DFT results

compound & case & functional & remark & result \\
\hline
initially bare NbN(100), after replacing 2.6 N per nm² by 3 Cl each & 0.78 nm² cell & r2SCAN+rVV10 & - & mean Bader charge before the modification (surface Nb bonded to 1 Cl of the added atoms) 1.81 e; mean Bader charge after the modification (surface Nb bonded to 1 Cl of the added atoms) 1.76 e; mean length of the intact back bonds to N before the modification (surface Nb bonded to 1 Cl of the added atoms) 2.183 Å; mean length of the intact back bonds to N after the modification (surface Nb bonded to 1 Cl of the added atoms) 2.185 Å \\
S/CoSi$_2$(111) (Si-Co-Si trilayer termination) at 3.6 S nm⁻², from the clean surface & 1.10 nm² cell & r2SCAN+rVV10 & a rebuilt layer, which a real surface needn't reach & mean Bader charge before the modification (surface Si bonded to 1 S of the added atoms) 0.41 e; mean Bader charge after the modification (surface Si bonded to 1 S of the added atoms) 1.00 e; mean length of the intact back bonds to Co before the modification (surface Si bonded to 1 S of the added atoms) 2.264 Å; mean length of the intact back bonds to Co after the modification (surface Si bonded to 1 S of the added atoms) 2.295 Å \\
clean Rh(111) surface after uptake of 12.1 Cl atoms/nm² & 0.75 nm² cell & r2SCAN+rVV10 & a rebuilt layer, which a real surface needn't reach; r2SCAN+rVV10's magnetism here may be an artefact & mean Bader charge before the modification (lifted surface Rh bonded to 5 Cl of the added atoms) -0.05 e; mean Bader charge after the modification (lifted surface Rh bonded to 5 Cl of the added atoms) 1.00 e \\
previously adsorbate-free (111) face of Cu$_2$O loaded with 14.5 HCl per square nanometer & 1.24 nm² cell & r2SCAN+rVV10 & a rebuilt layer, which a real surface needn't reach & mean Bader charge before the modification (lifted surface O bonded to 2 H of the added atoms) -1.09 e; mean Bader charge after the modification (lifted surface O bonded to 2 H of the added atoms) -1.21 e \\
initially bare GaAs(110), after adsorbing 17.7 H per nm² & 1.35 nm² cell & r2SCAN+rVV10 & a rebuilt layer, which a real surface needn't reach & mean Bader charge before the modification (lifted surface Ga bonded to 2 H of the added atoms) 0.68 e; mean Bader charge after the modification (lifted surface Ga bonded to 2 H of the added atoms) 1.04 e; mean length of the intact back bonds to As before the modification (lifted surface Ga bonded to 2 H of the added atoms) 2.417 Å; mean length of the intact back bonds to As after the modification (lifted surface Ga bonded to 2 H of the added atoms) 2.540 Å \\
initially bare α-quartz SiO2(0001), closed by siloxane bridges, after replacing 7.0 O per nm² by S & 1.44 nm² cell & r2SCAN+rVV10 & - & mean Bader charge before the modification (lifted surface Si bonded to 3 S of the added atoms) 3.35 e; mean Bader charge after the modification (lifted surface Si bonded to 3 S of the added atoms) 2.93 e; mean length of the intact back bonds to O before the modification (lifted surface Si bonded to 3 S of the added atoms) 1.613 Å; mean length of the intact back bonds to O after the modification (lifted surface Si bonded to 3 S of the added atoms) 1.626 Å \\
GaN(0001) (initially 0.75 ML NH$_2$ + 0.25 ML NH$_3$ filling the Ga top sites) with 2.9 Br atoms per nm² in place of NH$_2$ & 1.05 nm² cell & r2SCAN+rVV10 & a rebuilt layer, which a real surface needn't reach; the polar slab has an unscreened field & mean Bader charge before the modification (surface Ga bonded to 1 Br of the added atoms) 1.67 e; mean Bader charge after the modification (surface Ga bonded to 1 Br of the added atoms) 1.61 e; mean length of the intact back bonds to N before the modification (surface Ga bonded to 1 Br of the added atoms) 1.949 Å; mean length of the intact back bonds to N after the modification (surface Ga bonded to 1 Br of the added atoms) 1.923 Å \\
initially bare InP(110), after adsorbing 8.2 O per nm² & 1.47 nm² cell & r2SCAN+rVV10 & a rebuilt layer, which a real surface needn't reach & mean Bader charge before the modification (surface P bonded to 3 O of the added atoms) -0.82 e; mean Bader charge after the modification (surface P bonded to 3 O of the added atoms) 3.09 e \\
rearranged surface-fluorinated m-HfO$_2$($\bar{1}$11) slab bearing F, with HF adsorbed at an areal density of 6.1 nm⁻² & 1.31 nm² cell & r2SCAN+rVV10 & a rebuilt layer, which a real surface needn't reach & mean Bader charge before the modification (lifted surface O bonded to 3 H of the added atoms) -1.30 e; mean Bader charge after the modification (lifted surface O bonded to 3 H of the added atoms) -1.25 e \\
initially bare rutile GeO2(110), after replacing 3.7 O per nm² by S & 1.07 nm² cell & r2SCAN+rVV10 & a rebuilt layer, which a real surface needn't reach; sensitive to the slab's thickness & mean Bader charge before the modification (surface Ge bonded to 1 S of the added atoms) 2.53 e; mean Bader charge after the modification (surface Ge bonded to 1 S of the added atoms) 2.30 e; mean length of the intact back bonds to O before the modification (surface Ge bonded to 1 S of the added atoms) 1.849 Å; mean length of the intact back bonds to O after the modification (surface Ge bonded to 1 S of the added atoms) 1.878 Å \\
initially clean Si(100)-p(2×2) with buckled dimers after adsorption of 13.5 F atoms per nm² & 1.18 nm² cell & r2SCAN+rVV10 & a rebuilt layer, which a real surface needn't reach & mean Bader charge before the modification (lifted surface Si bonded to 3 F of the added atoms) -0.35 e; mean Bader charge after the modification (lifted surface Si bonded to 3 F of the added atoms) 2.57 e \\
initially bare α-Al2O3(1-102), after replacing 12.3 O per nm² by S & 1.22 nm² cell & r2SCAN+rVV10 & a rebuilt layer, which a real surface needn't reach & mean Bader charge before the modification (surface Al bonded to 1 S of the added atoms) 2.59 e; mean Bader charge after the modification (surface Al bonded to 1 S of the added atoms) 2.54 e; mean length of the intact back bonds to O before the modification (surface Al bonded to 1 S of the added atoms) 1.923 Å; mean length of the intact back bonds to O after the modification (surface Al bonded to 1 S of the added atoms) 1.818 Å \\
initially bare Au(100), after adsorbing 0.7 F per nm² & 1.34 nm² cell & r2SCAN+rVV10 & - & mean Bader charge before the modification (surface Au bonded to 1 F of the added atoms) -0.04 e; mean Bader charge after the modification (surface Au bonded to 1 F of the added atoms) 0.18 e; mean length of the intact back bonds to Au before the modification (surface Au bonded to 1 F of the added atoms) 2.891 Å; mean length of the intact back bonds to Au after the modification (surface Au bonded to 1 F of the added atoms) 2.949 Å \\
clean Ag(111) surface after uptake of 13.9 H atoms/nm² & 0.86 nm² cell & r2SCAN+rVV10 & - & mean Bader charge before the modification (surface Ag bonded to 3 H of the added atoms) -0.02 e; mean Bader charge after the modification (surface Ag bonded to 3 H of the added atoms) 0.21 e; mean length of the intact back bonds to Ag before the modification (surface Ag bonded to 3 H of the added atoms) 2.881 Å; mean length of the intact back bonds to Ag after the modification (surface Ag bonded to 3 H of the added atoms) 2.903 Å \\
clean Nb(110) surface after uptake of 9.8 S atoms/nm² & 0.92 nm² cell & r2SCAN+rVV10 & a rebuilt layer, which a real surface needn't reach & mean Bader charge before the modification (surface Nb bonded to 3 S of the added atoms) -0.10 e; mean Bader charge after the modification (surface Nb bonded to 3 S of the added atoms) 0.70 e; mean length of the intact back bonds to Nb before the modification (surface Nb bonded to 3 S of the added atoms) 2.825 Å; mean length of the intact back bonds to Nb after the modification (surface Nb bonded to 3 S of the added atoms) 2.891 Å \\
(10$\bar{1}$0) face of β-Si$_3$N$_4$ (4.5 NH$_2$ + 4.5 NH per nm²) after adsorption of 6.0 HCl per nm² & 1.32 nm² cell & r2SCAN+rVV10 & - & mean Bader charge before the modification (surface Si bonded to 1 Cl of the added atoms) 3.21 e; mean Bader charge after the modification (surface Si bonded to 1 Cl of the added atoms) 3.17 e; mean length of the intact back bonds to N before the modification (surface Si bonded to 1 Cl of the added atoms) 1.733 Å; mean length of the intact back bonds to N after the modification (surface Si bonded to 1 Cl of the added atoms) 1.709 Å \\